crystal	space group	case	functional	remark	result	measured
amorphous gallium-zinc oxide (1:1 Ga:Zn)	-	Zn atom (bonded to 4 O at 1.89 to 2.21 Å), melt-quench model no. 4, without defects	HSE06 on r2SCAN geometries	such values missed their lab check; a learned potential made the glass	⁶⁷Zn quadrupolar coupling constant C_Q -35.5 MHz	-
HCHO(ad) → HCO(ad) + H(ad) on EtCp/Rh(111) (EtCp precoverage 1.9 × 10¹⁴ cm⁻²)	-	in-plane cell area 1.57 nm²	optB88-vdW//rev-vdW-DF2	the same calculation in rev-vdW-DF2 missed its lab check on clean surfaces' barriers; the clean surface's cell may differ in width	change in transition-state energy from the clean surface, with both energies relative to the gas 0.04 eV	-
H-terminated 4H-SiC(0001) (one H per surface Si atom)	-	etch step (*C)3Si• + CH2F2(g) → (*C)3SiF + CH2F(g) (the dangling bond taking F from CH2F2), simulation cell of 0.98 nm²	rev-vdW-DF2//r2SCAN+rVV10	not checked against measurements; on the hexagonally stacked one of this polytype's two terraces	initial-state adsorption energy Ead (negative for binding) -0.14 eV; net energy change from isolated reactants to isolated products -1.24 eV; E(adsorbed products) − E(separated reactants) -1.38 eV; energy required to desorb the volatile reaction product 0.15 eV	-
Al2 Sc1	Fd-3m	freestanding (111) thin film (t = 1.09 nm), 9-atomic-layer slab, Al-terminated on both sides, unrelaxed spacing of 1.64 Å to the subsurface Sc layer	r2SCAN	not checked against measurements	formation energy per atom relative to the bulk compound at 0 K (chemical potential of excess atoms taken from aluminum metal) 0.199 eV atom⁻¹; excess energy per unit nominal surface area at 0 K with metallic aluminum as the reference for surplus atoms 0.97 J m-2	-
β-Si3N4(0001) with 6.0 F and 6.0 NH per nm²	-	N atom (in C6H18N3Zr; bonded to 2 C and Zr; one of 3 alike) of reacted Zr(NMe2)4 (split into C6H18FN3Zr (with F from the slab, with no bond to the surface) and C2H6N (on Si)), coverage 0.67 per nm²	PBEsol ΔSCF on r2SCAN+rVV10 geometries	its lab check passed, but had no case like this; other products may be lower	binding energy Eb of the nitrogen 1s level with respect to the vacuum level of the surface without adsorbates (calibrated to one measured line) 403.42 eV; N 1s BE shift from the substrate signal 0.61 eV	-
ruthenium (Ru)	P6_3/mmc	Mo_Ru-C_i pair, 96-atom host supercell	r2SCAN	not checked against measurements; only an order of magnitude, with no vibrational entropy	log10 of the equilibrium association constant K = [XY]/([X][Y]) in dilute solution at 100 °C (pair and free-solute concentrations per host atom) 3.6; log10 of the equilibrium association constant K = [XY]/([X][Y]) in dilute solution at 400 °C (pair and free-solute concentrations per host atom) 2.4	-
diamond cubic silicon	-	gold–gallium defect pair (AuSi–GaSi), most stable geometry for each charge state	HSE06	the spin is unsure	(-/0) defect level above the top of the valence band 0.67 eV; pressure coefficient of the (0/-1) transition level relative to the valence band maximum -4 meV/GPa; pressure dependence of the (0/-1) level depth below EC, d(EC − ET)/dP -14 meV/GPa	-
aluminum nitride (AlN)	P6_3mc	ordered alloy with bismuth at a site fraction x = 1/8 on the nitrogen sublattice, wurtzite phase, neutral Al8N7Bi cell with P3m1 symmetry, under uniaxial tensile stress in the [0001] direction	r2SCAN	-	true tensile stress σ at ε = 1% 3.22 GPa; true tensile stress σ at ε = 2.5% 7.83 GPa; true tensile stress σ at ε = 5% 14.6 GPa; true tensile stress σ at ε = 7.5% 19.6 GPa; true tensile stress σ at ε = 8.8% 20.7 GPa; true tensile stress σ at ε = 9.4% 21.0 GPa	-
Ga dangling bond (backed by two As and one O) with added O near the interface of Al2O3 on cation-terminated In0.5Ga0.5As(001)	-	d = 0.4 Å into In0.5Ga0.5As, measured from interface 1 (Al2O3 on the upper, cation-terminated (001) face of In0.5Ga0.5As)	HISS	one site in one model; one charge is only metastable; a lower structure may be missing; the passivant also bonds to other atoms; the same calculation in HSE06 missed its lab check	thermodynamic charge transition level ε(+1/0) referenced to the In0.5Ga0.5As valence band maximum 1.39 eV	-
HZO (HfZrO4)	Pc	magnesium–tungsten defect pair (MgHf–WHf), polar orthorhombic phase, Hf and Zr in alternate (001) planes, charge -1, spin 1/2, about C1 symmetry, nucleus: O with 2 Zr at 2.13 to 2.22 Å, 1 W at 2.15 Å and 1 Mg at 2.16 Å, 2.15 Å from the atom with the most spin	HSE06	the sign means little, as η is near 1	oxygen-17 quadrupole coupling constant (QCC) -1.69 MHz; asymmetry of the EFG tensor 0.94	-
hydroxylated α-Al2O3(0001) (15.3 bridging OH nm⁻²)	-	reaction O-ZnEt* + H2O → O-Zn(OH)* + C2H6 (co-reactant's ligand exchange; following O-H* + ZnEt2 → O-ZnEt* + C2H6; the grafted Zn is bonded to one O and two OH of the surface), in-plane supercell area of 1.37 nm²	rev-vdW-DF2//r2SCAN+rVV10	not checked against measurements; the reference surface relaxed to a lower form	reactant Ead (negative for exothermic adsorption) -0.63 eV; net energy change from isolated reactants to isolated products -0.53 eV; ΔE_rxn from separated reactants to products still adsorbed on the surface -0.77 eV; ΔE for desorption of the volatile product 0.24 eV	-
zinc-blende BP	F-43m	F on P's site, charge -1, 1 unpaired electron, F relaxed off the site, no free-carrier scattering, 1e20 defects/cm³	HSE06 (partly with r2SCAN force constants) + T-matrix and Boltzmann transport	the same calculation in r2SCAN missed its lab check on dopants that give free carriers; leaves out scattering by the defect's spin or reorientation; from a small supercell, whose images affect the defect strongly	⟨τph-def⁻¹⟩ at 1.5 THz (mass difference only) 0.0049 ns⁻¹; ⟨τph-def⁻¹⟩ at 2 THz (mass difference only) 0.016 ns⁻¹; ⟨τph-def⁻¹⟩ at 3 THz (mass difference only) 0.082 ns⁻¹; ⟨τph-def⁻¹⟩ at 4 THz (mass difference only) 0.27 ns⁻¹; ⟨τph-def⁻¹⟩ at 6 THz (mass difference only) 1.7 ns⁻¹; ⟨τph-def⁻¹⟩ at 8 THz (mass difference only) 8.7 ns⁻¹	-
bilayer of GaSe-type GaInS2 (S-In-Ga-S from the bottom) on SnS2 in AbC BccB stacking	-	stacking notation starts at the bottom, capitals mark anions, common in-plane lattice imposed on the layers	optB86b-vdW	not checked against measurements	valence band maximum with respect to the top-surface vacuum level -6.235 eV; E_CBM − E_vac (top side) -5.061 eV	-
dysprosium oxide (Dy2O3)	Ia-3	chromium interstitial defect (Cr_{i})	r2SCAN with HSE06 band edges	a lower state may be missing; less sure for a partly filled d or f shell; a charge may not be stable; an unsure finite-size correction; the carriers may be the host's own; the host's gap may be too narrow	(4+/5+) defect level above the top of the valence band 0.05 eV; (4+/5+) defect level below the bottom of the conduction band 5.41 eV	-
parallel heterobilayer of MgBr2 on HfSe2 with AbC BcA stacking	-	stacking notation starts at the bottom, capitals mark anions, common in-plane lattice imposed on the layers	r2SCAN+rVV10	not checked against measurements	stacking energy relative to AbC AbC 7.82 meV per unit cell; perpendicular distance between facing atomic planes of neighbouring layers 3.310 Å; potential step (top vacuum minus bottom vacuum) 68.5 mV; interlayer shear mode frequency in the rigid-layer approximation 11.8 cm-1; ω_LBM (rigid layers) 28.6 cm-1; interlayer charge transfer (electrons moved from the lower to the upper layer) -1.65 ×10¹² cm⁻²	-
amorphous In2O3	-	O atom (bonded to 3 In; 3.62 Å from the defect) at an O vacancy holding one H (charge +1; as H on metal; the missing O was bonded to 4 In; nearest metals In at 2.3 Å, In at 2.4 Å, In at 2.5 Å, In at 2.6 Å and In at 3.5 Å)	r2SCAN	such values missed their lab check; a learned potential made the glass	¹⁷O QCC (C_Q) 5.57 MHz; asymmetry ηQ of the quadrupole coupling tensor 0.52	-
amorphous indium-gallium oxide (1:5 In:Ga)	-	O atom (neighbours Ga at 1.86 Å (which has 4 O), Ga at 2.00 Å (5 O), Ga at 2.05 Å (5 O), In at 2.42 Å (6 O); 2.88 Å from the defect) at interstitial H (charge -1; as H on metal; nearest metals Ga at 1.9 Å, In at 1.9 Å, Ga at 3.0 Å, Ga at 3.2 Å and Ga at 3.5 Å)	r2SCAN ΔSCF	not checked against measurements; a learned potential made the glass; usually not the lowest form at this charge; without the cell's charged background, about 0.2 eV higher per unit of positive charge	XPS chemical shift ΔEb of the O 1s level relative to its mean in the defect-free film 0.54 eV	-
sphalerite-type cadmium telluride	-	arsenic on the cadmium site (AsCd)	DD-RSH-CAM	spin-orbit coupling matters here, and is left out; a lower state may be missing	(0/+) defect level above the top of the valence band 1.43 eV; (0/+) defect level below the bottom of the conduction band 0.53 eV; (-/0) defect level above the top of the valence band 1.75 eV; (-/0) defect level below the bottom of the conduction band 0.21 eV	CdTe (F-43m): defect level above the valence band 90 meV (polycrystal, for As, acceptor, low-temperature photoluminescence)
the aqueous oxidation of the Ge-Ge bond of Ge(GeH3)3-GeH3 (a cluster model of germanium) by H2O2 with NH3	-	3 further explicit waters, etchant at 1 mol/L, its parts already together, one-step oxidation	LC-ωPBE-D3(BJ)/SMD//B3LYP-D4	this method missed its lab check	Gibbs free energy of association of the separated reactants into the reactant complex at 25 °C 23.9 kJ mol⁻¹; ΔG‡ (separated-reactant reference), 2 Ge-O bonds form while Ge-Ge and O-O break and H transfers, 25 °C 164.3 kJ mol⁻¹; free energy of the product complex with respect to the isolated reactants at 25 °C -312.1 kJ mol⁻¹	-
α-AlF3(01-12) at its fivefold site	-	reaction Al(SCH3)2* + F* + CH3SH(g) → Al(SCH3)3* + HF(g) at a top Al atom (originally bonded to 5 F), 1.92 nm² cell	r2SCAN+rVV10	not checked against measurements; a state may be metastable	reaction energy of the ligand uptake step 2.10 eV	-
oxygen vacancy in amorphous In–Al–O (In:Al = 2:1)	-	site mean	r2SCAN + transition-state theory	a learned potential made the glass; not checked against measurements; leaves out hops that are too fast for the theory, which lowers the mean	log10 vacancy hopping rate [s⁻¹], lowest-Ea jump, charge +2, 400 °C 8.9	-
the reaction MoOCl3* → MoOCl2* + Cl* on Si-terminated Mo5Si3(110)	-	-	harmonic transition-state theory on r2SCAN+rVV10//rev-vdW-DF2	the same calculation in rev-vdW-DF2 missed its lab check on barriers; the barrier may be too low, as DFT didn't follow the whole path	log10 of the reverse rate constant in s⁻¹ at 300 °C, per site at unit coverages 4.4; log10 of the reactive uptake coefficient per gas-surface collision at T = 300 °C 0.0	-
amorphous La2Si2O7	-	one N2 molecule, at one cell's bottleneck, centred 1.74 Å from the nearest atom of the undisturbed glass, closest contact N to O 2.43 Å	rev-vdW-DF2 on r2SCAN+rVV10 geometries	not checked against measurements; a learned potential made the glass; bonds of the glass change; what the saddle joins is unconfirmed; a lower path may be missing; the top is approximate, as no saddle converged	bottleneck energy of the easiest permeation path through the glass, relative to the permeant in vacuum 2.50 eV; bottleneck energy of the easiest diffusion path through the glass, relative to the most stable site 2.63 eV	-
NH2-terminated α-cristobalite SiO2(101) at 4.9 NH2 nm⁻²	-	etch step (*O)SiF3 + HF(g) → *OH + SiF4(g) (HF breaking the last Si-O back bond; once the site has reacted with 2 HF), simulation cell of 1.63 nm²	RPBE//r2SCAN+rVV10	not checked against measurements; a better way to the gas may need less; the surface is metastable, as it has a lower form	energy required to desorb the volatile reaction product -0.18 eV	-